| Crystal | Symmetry | Functional | Remark | Result |
|---|---|---|---|---|
| rhombohedral LiLu2NbO6 | No. 146 | MACE-MPA-0 (machine-learned potential) | - | shear modulus (Hill average) 56.84 GPa; Young's modulus (Hill average) 141.6 GPa; elastic constant C11 215.7 GPa; elastic constant C12 90.78 GPa; elastic constant C13 46.19 GPa; elastic constant C33 106.8 GPa |
| trigonal Sn2As2Te5 | No. 164 | LDA | - | shear modulus (Hill average) 29.79 GPa; Young's modulus (Hill average) 73.34 GPa; elastic constant C11 97.54 GPa; elastic constant C12 23.93 GPa; elastic constant C13 31.90 GPa |
| tetragonal Pb2Ag2SeTeF2 | No. 99 | GGA-PBEsol | - | shear modulus (Hill average) 22.96 GPa; Young's modulus (Hill average) 61.35 GPa; elastic constant C11 100.6 GPa; elastic constant C12 49.46 GPa; elastic constant C13 50.90 GPa |
| tetragonal CsRb2Au3 | No. 123 | PET-OMat-S (machine-learned potential) | - | shear modulus (Hill average) 6.90 GPa; Young's modulus (Hill average) 17.26 GPa; elastic constant C11 20.82 GPa; elastic constant C12 6.96 GPa; elastic constant C13 7.01 GPa; elastic constant C33 20.41 GPa |
| tetragonal MgZn4Te5 | No. 82 | MACE-MPA-0 (machine-learned potential) | - | shear modulus (Hill average) 18.02 GPa; Young's modulus (Hill average) 47.49 GPa; elastic constant C11 62.94 GPa; elastic constant C12 31.10 GPa; elastic constant C13 36.35 GPa; elastic constant C33 57.91 GPa |
| rhombohedral ZnAlSbTe | No. 160 | PET-OMat-S (machine-learned potential) | - | shear modulus (Hill average) 25.77 GPa; Young's modulus (Hill average) 65.05 GPa; elastic constant C11 83.28 GPa; elastic constant C12 28.80 GPa; elastic constant C13 23.21 GPa; elastic constant C33 93.73 GPa |
| cubic Ca2ZrMnO6 | No. 225 | PET-OMat-S (machine-learned potential) | not the ground state | shear modulus (Hill average) 46.78 GPa; Young's modulus (Hill average) 128.2 GPa; elastic constant C11 330.1 GPa; elastic constant C12 81.03 GPa; elastic constant C44 20.83 GPa; Poisson's ratio (Hill average) 0.370 |
| orthorhombic Sc4Se3SCl4 | No. 42 | rVV10 | - | shear modulus (Hill average) 18.38 GPa; Young's modulus (Hill average) 46.46 GPa; highest zone-centre vibration of the computed cell 312.4 cm⁻¹; energy of mixing from ScSCl and ScSeCl in the Pmmn structure 3.734 meV/atom; Poisson's ratio (Hill average) 0.264 |
| rhombohedral LiLaNI | No. 160 | GGA-PBEsol | - | shear modulus (Hill average) 16.20 GPa; Young's modulus (Hill average) 43.57 GPa; elastic constant C11 87.75 GPa; elastic constant C12 46.62 GPa; elastic constant C13 24.82 GPa |
| trigonal La3As2Sb | No. 164 | MACE-MPA-0 (machine-learned potential) | - | shear modulus (Hill average) 37.45 GPa; Young's modulus (Hill average) 92.31 GPa; elastic constant C11 102.4 GPa; elastic constant C12 28.28 GPa; elastic constant C13 39.78 GPa; elastic constant C33 97.25 GPa |
| rhombohedral InAl4PAs4 | No. 160 | PET-OMat-S+D3(BJ) (machine-learned potential) | - | shear modulus (Hill average) 36.44 GPa; Young's modulus (Hill average) 93.33 GPa; elastic constant C11 125.7 GPa; elastic constant C12 46.03 GPa; elastic constant C13 38.64 GPa; elastic constant C33 140.2 GPa |
| Hg2SnSiAs4 | I-4 | SG4 | - | shear modulus (Hill average) 25.84 GPa; Young's modulus (Hill average) 67.97 GPa; elastic constant C11 85.56 GPa; elastic constant C12 49.14 GPa; elastic constant C13 50.93 GPa; elastic constant C33 79.64 GPa |
| rhombohedral Cs2SnHgBr6 | No. 148 | MACE-MPA-0+D3(BJ) (machine-learned potential) | - | shear modulus (Hill average) 6.50 GPa; Young's modulus (Hill average) 17.95 GPa; elastic constant C11 33.79 GPa; elastic constant C12 23.96 GPa; elastic constant C13 19.68 GPa; elastic constant C33 30.38 GPa |
| rhombohedral PtAl4Si | No. 166 | PET-OMAD-S (machine-learned potential) | - | shear modulus (Hill average) 41.84 GPa; Young's modulus (Hill average) 110.1 GPa; elastic constant C11 163.7 GPa; elastic constant C12 78.76 GPa; elastic constant C13 58.79 GPa; elastic constant C33 178.9 GPa |
| trigonal GeSc4STe6 | No. 164 | rVV10 | - | shear modulus (Hill average) 19.57 GPa; Young's modulus (Hill average) 49.34 GPa; elastic constant C11 73.63 GPa; elastic constant C12 23.43 GPa; elastic constant C13 17.33 GPa |
| CuAu-type copper indium sulfide | - | PET-OMat-S (machine-learned potential) | - | shear modulus (Hill average) 25.36 GPa; Young's modulus (Hill average) 67.35 GPa; elastic constant C11 111.5 GPa; elastic constant C12 32.30 GPa; elastic constant C13 54.27 GPa; elastic constant C33 83.12 GPa |